First-principles data

We ran HSE06-D3(BJ)//r2SCAN+rVV10 on the etch step *OH + *OH → *O + H2O(g) (H2O forming from OH and a neighbouring OH; once the site has reacted with 2 HBr) on clean NiO(100) slab (1.38 nm² supercell) (remark: not checked against measurements; no Hubbard U; the initial surface may have a lower form) and found that its kinetic barrier is 1.84 eV and its energy barrier of the back reaction from the adsorbed products is 0.45 eV.
When the removal of one surface atom as AsCl3(g) on bare In₀.₅Ga₀.₅As(110) following chlorine adsorption, 4.1 × 10¹⁴ cm⁻² Cl added (1.46 nm² supercell) is calculated with RPBE//r2SCAN+rVV10 (remark: not checked against measurements; a rebuilt layer, which a real surface needn't reach; an upper bound; the alloy is an ordered stand-in), the minimum removal energy over the sites sampled, any ligands coming from the surface is 1.77 eV.
We ran rev-vdW-DF2 on r2SCAN+rVV10 geometries on one H2O molecule in amorphous Al2SiO5 (at one cell's bottleneck, in a ring of 5 Al, 3 Si and 8 O atoms, centred 1.45 Å from the nearest atom of the undisturbed glass, closest contact H to O 1.65 Å) (remark: not checked against measurements; a learned potential made the glass; bonds of the glass change; for the intact gas, which may also react with the glass; one of the path's saddles is unconfirmed, so the barrier may be too low; a lower path may be missing) and found that its energy barrier for permeation from the gas phase to the highest saddle point on the most favourable path through the glass is 0.97 eV and its overall diffusion barrier along the optimal minimum-energy path (MEP) through the glass, referenced to the lowest-energy site is 2.07 eV.
We ran DFT (r2SCAN) on migration of the As interstitial in zinc blende boron nitride (path: the lowest for long-range travel, charge -1) (remark: a rival form or path lies close; not checked against measurements) and found that its activation energy for migration under hydrostatic strain, volume change -1.5% is 6.715 eV, its activation energy for migration under hydrostatic strain, volume change +1.5% is 6.703 eV, its migration energy at -2% biaxial strain in the (001) plane for the most favorable orientation is 6.770 eV, its migration energy at +2% biaxial strain in the (001) plane for the most favorable orientation is 6.564 eV, its diffusion barrier for the most favourable orientation under uniaxial [110] loading, strain -1% is 6.693 eV and its diffusion barrier for the most favourable orientation under uniaxial [110] loading, strain +1% is 6.653 eV.
We ran LDA on r2SCAN+rVV10 geometries on a free film of α-PbO2-type (Pbcn) TiO2 (at a water chemical potential of -1.5 eV relative to the isolated molecule at 0 K, considering bulk and surface energies only) (remark: the same calculation in r2SCAN+rVV10 missed its lab check; probably wrong, as the bulk phases come out in the wrong order) and found that its thickness above which it is more stable than the rutile (P42/mnm) phase (at that phase's density) is 2.0 nm.
When α-In₂Se₃-type AlInSSe₂ monolayer, atomic planes Se/Al/S/In/Se from bottom to top (polar form = fourfold metal below, reversed form = fourfold metal above, evaluated at the polar form's lattice) is calculated with r2SCAN+rVV10 (remark: not checked against measurements), the Al–Se distance, CN(Al) = 6 is 2.52 Å, the Al–S distance, CN(Al) = 6 is 2.66 Å, the In–S distance, CN(In) = 4 is 2.40 Å and the In–Se distance, CN(In) = 4 is 2.60 Å.
We ran DFT (r2SCAN) on InAlP2 (P-4m2) with S on 1.56% of the P sites (3.4×10²⁰ cm⁻³) (ordered alloy, periodic array of neutral dopants, at the undoped r2SCAN lattice, no spin-orbit coupling) (remark: not checked against measurements; the sampled k-points may miss some valleys) and found that its electron Fermi energy referenced to the conduction band edge is 0.175 eV.
When the band of the symmetric In-C stretch of CH3 bonded to In (one mode per cell) at the reacting site after the step O-SiMe3* + InMe3 → O-InMe2* + SiMe4 (earlier: SiMe3(NMe2) binds at O-H and loses NMe2 as HNMe2) on (101) surface of α-cristobalite SiO₂ with 4.9 Q³ silanols/nm² (1.6 nm² surface cell) is calculated with DFT-PBEsol (remark: another conformer than in r2SCAN+rVV10; the product may have lower forms), the average bond length for the stretching mode is 2.129 Å.
We ran r2SCAN+rVV10//rev-vdW-DF2 on the reaction HI* → H* + I* on Ru(0001) precovered with 2.9 tmm per nm² (1.02 nm² cell, tmm: trimethylenemethane) (remark: not checked against measurements) and found that its energy of reaction with all species adsorbed separately is -2.62 eV.
We ran DFT (r2SCAN) on an O atom (bonded to 3 In; 3.69 Å from the defect) at an O vacancy (charge +2; the missing O was bonded to 2 In and 1 Ga; nearest metals In at 1.7 Å, Ga at 2.1 Å, In at 2.5 Å, Ga at 2.8 Å and Zn at 3.0 Å) in amorphous mixed oxide of indium, gallium and zinc in the atomic proportions 2:3:1 (remark: such values missed their lab check; a learned potential made the glass; includes a lasting rearrangement of the glass) and found that its ¹⁷O quadrupolar coupling constant C_Q is 5.54 MHz and its EFG asymmetry parameter η is 0.11.
We ran harmonic transition-state theory on rev-vdW-DF2 on the reaction NiCp(NO)* → Ni(cyclo[CCHCHCHCH])(NO)* + H* on Si-terminated NiSi2(111) precovered with 15.6 Si per nm² (supercell area of 1.15 nm²) (remark: this method missed its lab check on clean surfaces' barriers; the surface itself rearranges; may be too fast, as any rise to the separated fragments isn't counted) and found that its log10 of the forward rate constant in s⁻¹ at 200 °C is -6.1, its log10 of the forward rate constant in s⁻¹ at 300 °C is -2.8, its log10 of the forward rate constant in s⁻¹ at 400 °C is -0.5 and its log10 of the reactive sticking probability at 300 °C is -8.0.
When the etch reaction LiF(s) + NH3(g) → Li(NH2)(g) + HF(g) of LiF (bulk) (Fm-3m) is calculated with rev-vdW-DF2//r2SCAN+rVV10 (remark: only r2SCAN+rVV10 has a lab check's verdict), the total reaction energy per atom removed is 4.36 eV.